LaPdZn (space group Pnma) by BEEF-vdW → density of electronic states g(E) within roughly 0.4 eV on either side of the Fermi level 0.689 states/eV per atom
TiRu4Al3 (space group P4/mmm) by LDA (VWN) → density of electronic states g(E) within roughly 0.2 eV on either side of the Fermi level 0.738 states/eV per atom
YFeGa (space group P4/nmm), +1% biaxial strain in the (110) plane by PBEsol → density of electronic states g(E) within roughly 0.2 eV on either side of the Fermi level 0.815 states/eV per atom, strain energy per atom 1.849 meV/atom, mean in-plane stress σ∥ (positive = tensile) 1.771 GPa
ordered Sr0.25Ca0.75Ag (space group P3m1), on the lattice of SrCa3Cu4 by r2SCAN → density of electronic states g(E) within roughly 0.2 eV on either side of the Fermi level 0.585 states/eV per atom, elastic constant C11 45.02 GPa, elastic constant C12 46.76 GPa, elastic constant C13 46.85 GPa, elastic constant C33 41.46 GPa, elastic constant C44 13.18 GPa
C4H12Ge (space group Pnma) by HISS → calculated band gap 7.55 eV
PbGe2S3 (space group P2_1/m) by PET-OMat-S (machine-learned potential) (remark: doubtful: it relaxed to a cell whose proportions differ from the given one's by over 8%) → atomic volume 25.3 A^3/atom
W5Mn3 (space group I4/mmm) by PBEsol+DMFT → highest long-lived on-site d-electron moment in the paramagnetic (PM) phase 0.849 μ_B, largest instantaneous d-shell moment m_inst 2.078 μ_B, effective mass enhancement 1.670
CuAsN2 (space group Fdd2), I-42d order by Hartree-Fock → strong optical absorption onset E_onset at 10 μm⁻¹ 10.13 eV, reflectivity at 589 nm 10.55 %, RI at 589 nm 1.962, 589 nm extinction coefficient 0.000, RI at 193 nm 2.093, 193 nm extinction coefficient 0.000